Formula & System & Theory & Remark & Greatest recoil energy of any of the slab's H atoms [eV] \\
\hline
restructured model of amorphous Si3N4 containing NH2 and NH & one impact of a neutral 50 eV Ar atom, incident along the normal, on a line that passes 1.12 Å from N 4.2 Å below the top and 0.41 Å from Si 5.2 Å below the top, slab at 0 K & r²SCAN molecular dynamics & one trajectory, not a mean; a learned potential made the glass & 1.33 \\